LAK on r²SCAN geometries run on amorphous Ga-Zn-O with Ga:Zn = 5:1, O atom (bonded to 3 Ga; 3.93 Å from the defect) at interstitial H (charge +1; as a hydroxyl; nearest metals Ga at 2.4 Å, Ga at 2.4 Å, Ga at 2.8 Å, Zn at 2.9 Å and Ga at 3.0 Å) (remark: such values missed their lab check; a learned potential made the glass) finished: oxygen-17 quadrupolar coupling C_Q = 5.75 MHz
LAK on r²SCAN geometries run on amorphous In-Ga-Zn-O (In:Ga:Zn = 1:3:6), O atom (bonded to 1 In, 1 Ga and 2 Zn at 1.83 to 2.36 Å), defect-free, quenched sample 7 (remark: such values missed their lab check; a learned potential made the glass) finished: oxygen-17 quadrupolar coupling C_Q = -3.36 MHz
r²SCAN run on amorphous In-Zn oxide (In:Zn = 1:2), O atom (neighbours Zn at 2.00 Å (which has 3 O), Zn at 2.02 Å (4 O), In at 2.11 Å (4 O), In at 2.31 Å (6 O); 2.66 Å from the defect) at an O vacancy (charge 0; the missing O was bonded to 2 In and 2 Zn; nearest metals In at 1.8 Å, Zn at 1.8 Å, Zn at 2.5 Å, In at 2.7 Å and Zn at 3.1 Å) (remark: such values missed their lab check; a learned potential made the glass) finished: oxygen-17 quadrupolar coupling C_Q = -1.70 MHz, electric-field-gradient (EFG) asymmetry η = 0.32
HSE06 on r²SCAN geometries run on amorphous In-Ga-Zn-O (In:Ga:Zn = 3:2:1), O atom (bonded to 2 In and 1 Ga; 3.51 Å from the defect) at an O vacancy (charge +2; the missing O was bonded to 2 In, 1 Ga and 1 Zn; nearest metals In at 2.3 Å, In at 2.3 Å, Ga at 2.3 Å, Zn at 2.4 Å and Ga at 3.6 Å) (remark: such values missed their lab check; a learned potential made the glass; includes a lasting rearrangement of the glass) finished: oxygen-17 quadrupolar coupling C_Q = 4.85 MHz
LAK on r²SCAN geometries run on amorphous In-Ga-O with In:Ga = 1:5, O atom (neighbours Ga at 1.88 Å (which has 4 O), Ga at 1.92 Å (4 O), In at 2.25 Å (5 O); H at 2.25 Å; 2.25 Å from the defect) at interstitial H (charge -1; as H on metal; nearest metals Ga at 1.7 Å, In at 1.8 Å, Ga at 2.3 Å, In at 2.8 Å and Ga at 3.6 Å) (remark: such values missed their lab check; a learned potential made the glass; usually not the lowest form at this charge) finished: oxygen-17 quadrupolar coupling C_Q = 6.13 MHz, electric-field-gradient (EFG) asymmetry η = 0.14
LAK on r²SCAN geometries run on amorphous phase of InGaZnO4 (3 K/ps quench), O atom (bonded to 1 In, 2 Ga and 1 Zn at 1.89 to 2.17 Å), defect-free, quenched sample 6 (remark: such values missed their lab check; a learned potential made the glass) finished: oxygen-17 quadrupolar coupling C_Q = 2.79 MHz
r²SCAN run on amorphous Ga-Zn-O with Ga:Zn = 1:2, O atom (bonded to 1 Ga and 2 Zn; 3.53 Å from the defect) at interstitial H (charge -1; as a hydroxyl; nearest metals Ga at 2.4 Å, Zn at 2.5 Å, Zn at 2.5 Å, Zn at 2.7 Å and Zn at 2.7 Å) (remark: such values missed their lab check; a learned potential made the glass; metals trap two of the electrons, and in HSE06 such forms are almost never as stable as charge +1; includes a lasting rearrangement of the glass) finished: oxygen-17 quadrupolar coupling C_Q = 4.02 MHz, electric-field-gradient (EFG) asymmetry η = 0.24
HSE06 on r²SCAN geometries run on amorphous In-Zn-O with In:Zn = 1:5, O atom (bonded to 4 Zn; 3.58 Å from the defect) at interstitial H (charge -1; as a hydroxyl; nearest metals Zn at 2.4 Å, Zn at 2.5 Å, Zn at 2.7 Å, Zn at 2.8 Å and In at 2.8 Å) (remark: such values missed their lab check; a learned potential made the glass; it may ionize in a larger cell; metals trap two of the electrons, and in HSE06 such forms are almost never as stable as charge +1; includes a lasting rearrangement of the glass) finished: oxygen-17 quadrupolar coupling C_Q = 3.90 MHz
r²SCAN run on amorphous In-Ga-Zn-O (In:Ga:Zn = 3:1:1), O atom (bonded to 2 In, 1 Ga and 1 Zn; 3.19 Å from the defect) at interstitial H (charge -1; as H on metal; nearest metals In at 1.8 Å, In at 2.0 Å, Ga at 3.2 Å, Zn at 3.3 Å and Ga at 3.5 Å) (remark: such values missed their lab check; a learned potential made the glass; usually not the lowest form at this charge) finished: oxygen-17 quadrupolar coupling C_Q = -2.51 MHz, electric-field-gradient (EFG) asymmetry η = 0.72
LAK on r²SCAN geometries run on amorphous In-Ga-Zn oxide (In:Ga:Zn = 1:2:1), O atom (of a hydroxyl; neighbours Ga at 1.89 Å (which has 4 O), Ga at 1.97 Å (5 O); H at 0.984 Å; 0.98 Å from the defect) at interstitial H (charge +1; as a hydroxyl; nearest metals Ga at 2.3 Å, Ga at 2.4 Å, In at 2.8 Å, Ga at 2.9 Å and In at 3.0 Å) (remark: such values missed their lab check; a learned potential made the glass; includes a lasting rearrangement of the glass) finished: oxygen-17 quadrupolar coupling C_Q = 7.61 MHz, electric-field-gradient (EFG) asymmetry η = 0.41
r²SCAN with semicore states run on amorphous In-Ga oxide (In:Ga = 1:2), O atom (bonded to 2 In and 1 Ga at 1.80 to 2.25 Å), defect-free, quenched sample 6 (remark: such values missed their lab check; a learned potential made the glass) finished: oxygen-17 quadrupolar coupling C_Q = 4.50 MHz
r²SCAN run on amorphous In-Ga-Zn-O (In:Ga:Zn = 5:1:6), O atom (of a hydroxyl; neighbours In at 2.17 Å (which has 5 O), Zn at 2.25 Å (5 O), In at 2.37 Å (5 O); H at 0.973 Å; 0.97 Å from the defect) at an O vacancy holding two H (charge +2; as one H on metal and a hydroxyl; the missing O was bonded to 1 In and 2 Zn; nearest metals Zn at 1.9 Å, Zn at 2.0 Å, In at 2.2 Å, Zn at 2.7 Å and Zn at 3.1 Å) (remark: such values missed their lab check; a learned potential made the glass; the sign means little, as η is near 1) finished: oxygen-17 quadrupolar coupling C_Q = -6.11 MHz, electric-field-gradient (EFG) asymmetry η = 0.92
HSE06 on r²SCAN geometries run on amorphous Ga-Zn oxide (Ga:Zn = 2:1), O atom (bonded to 1 Ga and 2 Zn; 2.88 Å from the defect) at an O vacancy holding one H (charge +1; as H on metal; the missing O was bonded to 3 Ga; nearest metals Ga at 1.6 Å, Ga at 2.2 Å, Ga at 2.7 Å, Zn at 3.2 Å and Ga at 3.5 Å) (remark: such values missed their lab check; a learned potential made the glass) finished: oxygen-17 quadrupolar coupling C_Q = 4.93 MHz
LAK on r²SCAN geometries run on amorphous In-Ga-Zn-O (In:Ga:Zn = 1:4:1), O atom (bonded to 1 In, 1 Ga and 1 Zn at 1.82 to 2.08 Å), defect-free, quenched sample 8 (remark: such values missed their lab check; a learned potential made the glass) finished: oxygen-17 quadrupolar coupling C_Q = 4.51 MHz
r²SCAN run on amorphous In-Ga oxide (In:Ga = 1:1), O atom (bonded to 1 In and 2 Ga; 2.67 Å from the defect) at interstitial H (charge -1; as H on metal; nearest metals In at 1.8 Å, Ga at 2.9 Å, Ga at 3.0 Å, Ga at 3.2 Å and Ga at 3.3 Å) (remark: such values missed their lab check; a learned potential made the glass; usually not the lowest form at this charge) finished: oxygen-17 quadrupolar coupling C_Q = 6.63 MHz, electric-field-gradient (EFG) asymmetry η = 0.48
r²SCAN run on amorphous In-Ga-Zn-O (In:Ga:Zn = 2:1:3), O atom (bonded to 2 In, 1 Ga and 1 Zn; to 2 In, 1 Ga and 2 Zn without the defect; 3.42 Å from the defect) at interstitial H (charge -1; as H on metal; nearest metals Zn at 1.6 Å, In at 1.9 Å, Zn at 2.4 Å, Zn at 2.5 Å and Ga at 2.9 Å) (remark: such values missed their lab check; a learned potential made the glass; usually not the lowest form at this charge) finished: oxygen-17 quadrupolar coupling C_Q = 2.59 MHz, electric-field-gradient (EFG) asymmetry η = 0.56